According to r2SCAN, NaPt2Se3 (P63mc) has an average longitudinal optical (LO) phonon energy of 16 meV.
At the r2SCAN+rVV10 and r2SCAN level, ordered YInSe0.5S1.5 (P3m1, no. 156) shows an average longitudinal optical (LO) phonon energy of 24 meV.
At the r2SCAN level, Ag2 Mg1 S4 Si1 (I-42m, no. 121) shows an average longitudinal optical (LO) phonon energy of 43 meV.
At the r2SCAN level, O3-NaScO2 (R-3m, no. 166) shows an average longitudinal optical (LO) phonon energy of 77 meV.
At the r2SCAN level, Cu2 Se1 Si1 Te2 (Cmc21, no. 36) shows an average longitudinal optical (LO) phonon energy of 32 meV.
According to r2SCAN, As1 P4 Y1 (P21/m, no. 11) has an average longitudinal optical (LO) phonon energy of 25 meV.
According to r2SCAN+rVV10 and r2SCAN, B1 strontium monotelluride has an average longitudinal optical (LO) phonon energy of 21 meV.
At the r2SCAN level, Er3 Pr1 S6 (P21/m, no. 11) shows an average longitudinal optical (LO) phonon energy of 37 meV.
At the r2SCAN+rVV10 and r2SCAN level, ordered Mg0.25Cd0.25Zn0.5Te (I-42m, no. 121) shows an average longitudinal optical (LO) phonon energy of 25 meV.
According to r2SCAN+rVV10 and r2SCAN, Ba3 S7 Sn2 (P21/c, no. 14) has an average longitudinal optical (LO) phonon energy of 23 meV.
At the r2SCAN+rVV10 and r2SCAN level, Ba4 Hf3 S10 (I4/mmm, no. 139) shows an average longitudinal optical (LO) phonon energy of 34 meV.
At the r2SCAN level, strontium lutetium oxide (Fd-3m, no. 227) shows an average longitudinal optical (LO) phonon energy of 64 meV.
According to r2SCAN+rVV10 and r2SCAN, Ca1 Mg1 P1 Sb1 Sr1 (Cmc21, no. 36) has an average longitudinal optical (LO) phonon energy of 28 meV.
According to r2SCAN+rVV10 and r2SCAN, rhombohedral tungsten(IV) sulfide has an average longitudinal optical (LO) phonon energy of 47 meV.
According to r2SCAN, Nb2 Ni1 Ru1 Sn2 (I-42d, no. 122) has an average longitudinal optical (LO) phonon energy of 34 meV.
According to r2SCAN+rVV10 and r2SCAN, Bi2 S1 Se2 (R-3m, no. 166) has an average longitudinal optical (LO) phonon energy of 23 meV.